Simulation summary

Bi atom migration along the coincidence-matched Rh(111)/TiN(111) heterointerface with Ti-terminated TiN, near-coincidence 16:13 cell, rotated through 13.9°, TiN layer under -0.4% and -0.4% in-plane strain
functional: r2SCAN
remark: this method missed its lab check; an idealized interface
segregation energy, E_seg, with respect to the most stable bulk site in Rh (negative for attraction): -0.44 eV